Calculated properties

- clean monoclinic ZrO2(-111) slab, surface Zr atom (bonded to 6 O, and to Cl of the adsorbate; 1.3 Å below the adsorbate-free surface's top heavy atom; one of 4 alike) beside reacted PCl3 (split into Cl2P (on O and Zr) and Cl (on Zr)), adsorbate coverage of 0.75 per nm²: HSE06 ΔSCF on r2SCAN+rVV10 geometries (remark: its lab check passed, but had no case like this; its calibration, in a metal, may not carry over; other products may be lower; less sure for a transition metal in a compound) Zr 3d5/2 binding energy (referenced to the vacuum level of the adsorbate-free surface, calibrated to one measured line) 186.85 eV
- breaking of the Si-N bond by F⁻(aq) in silicon nitride modeled as the cluster SiF3-NHSiH3, with 2 extra explicit water molecules and 1 M etchant, via an associative route: PBE0-D3(BJ)/SMD//B3LYP-D4 (remark: this method missed its lab check) complexation free energy at 25 °C (reactant complex minus separated reactants) 12.8 kJ/mol, ΔG_TS1 relative to the sum of the isolated reactants (Si–F bond making, T = 25 °C) 17.8 kJ/mol, free energy of intermediate 1 (adduct) at 25 °C with respect to the separated reactants -42.0 kJ/mol, G(INT2, adduct) − G(separated reactants) at 25 °C -2.3 kJ/mol, G(TS3, 2 H transfers) − ΣG(isolated reactants) at 25 °C 2.9 kJ/mol, Gibbs energy of the third reaction intermediate (adduct) minus the summed Gibbs energies of the individual reactants at 25 °C -56.7 kJ/mol
- [WO4]²⁻(aq) + C6H5NO2(aq) ⇌ [WO3(C6H4NO2)(OH)]²⁻(aq), ligand, in any protonation state: picolinate: r2SCAN-D4/SMD//B3LYP-D4 with 12 explicit outer waters (remark: not checked against measurements, and ωB97M-V/SMD's mean absolute error on binding constants is 2.5 log units) common logarithm of the reaction equilibrium constant at 25 °C 2.7
- α-arsenic telluride (C2/m, No. 12), Ba_As defect, Wyckoff position 4i, 3-fold coordinated by Te at 2.67 Å on average, Δμi = 0 for all elements (elemental references): r2SCAN+rVV10 with HSE06 band edges (remark: a lower state may be missing; not checked against measurements) formation energy (EF = Eg/2) -3.13 eV, energetically most favorable charge state, Fermi level halfway between VBM and CBM -1 e